Simulation summary

## HfS2 on PdSe2
HSE06 with r2SCAN's spin-orbit shift results
computed energy gap of the bottom layer: 2.25 eV
computed energy gap of the top layer: 2.01 eV

## WSeTe on PtSe2
HSE06 with r2SCAN's spin-orbit shift results
computed energy gap of the bottom layer: 1.74 eV
computed energy gap of the top layer: 1.49 eV

## PtSSe on MgAl2Se4
HSE06 with r2SCAN's spin-orbit shift results
computed energy gap of the bottom layer: 2.10 eV
computed energy gap of the top layer: 2.11 eV

## 1L-GaS/1L-In2Se3-tet
HSE06 with r2SCAN's spin-orbit shift results
computed energy gap of the bottom layer: 1.50 eV
computed energy gap of the top layer: 3.30 eV

## 1L-GaS/1L-HfSe3
HSE06 with r2SCAN's spin-orbit shift results
computed energy gap of the bottom layer: 1.05 eV
computed energy gap of the top layer: 3.30 eV

## CdI2 on HfS3
HSE06 with r2SCAN's spin-orbit shift results
computed energy gap of the bottom layer: 1.94 eV
computed energy gap of the top layer: 3.12 eV

## 1L-TiNBr/1L-HfNCl
HSE06 with r2SCAN's spin-orbit shift results
computed energy gap of the bottom layer: 3.37 eV
computed energy gap of the top layer: 1.60 eV

## 1L-SnSe/1L-WSi2N4
HSE06 with r2SCAN's spin-orbit shift results
computed energy gap of the bottom layer: 2.73 eV
computed energy gap of the top layer: 1.51 eV

## 1L-BN/1L-WTe2
HSE06 with r2SCAN's spin-orbit shift results
computed energy gap of the bottom layer: 1.14 eV
computed energy gap of the top layer: 5.65 eV

## MgCl2 on BiOI
HSE06 with r2SCAN's spin-orbit shift results
computed energy gap of the bottom layer: 2.01 eV
computed energy gap of the top layer: 7.44 eV

## MoSTe on InSe
HSE06 with r2SCAN's spin-orbit shift results
computed energy gap of the bottom layer: 2.39 eV
computed energy gap of the top layer: 1.49 eV

## LaOCl on ZrSe2
HSE06 with r2SCAN's spin-orbit shift results
computed energy gap of the bottom layer: 1.08 eV
computed energy gap of the top layer: 5.90 eV

## 1L-CdBr2/1L-InSe
HSE06 with r2SCAN's spin-orbit shift results
computed energy gap of the bottom layer: 2.39 eV
computed energy gap of the top layer: 4.38 eV

## 1L-HfSe3/1L-MoSi2N4
HSE06 with r2SCAN's spin-orbit shift results
computed energy gap of the bottom layer: 2.40 eV
computed energy gap of the top layer: 1.05 eV

## 1L-BiTeI/1L-antimonene
HSE06 with r2SCAN's spin-orbit shift results
remark: unreliable, as it has next to no gap
computed energy gap of the bottom layer: 1.47 eV
computed energy gap of the top layer: 1.17 eV

## 1L-HfSe3/1L-BiTeI
HSE06 with r2SCAN's spin-orbit shift results
computed energy gap of the bottom layer: 1.17 eV
computed energy gap of the top layer: 1.05 eV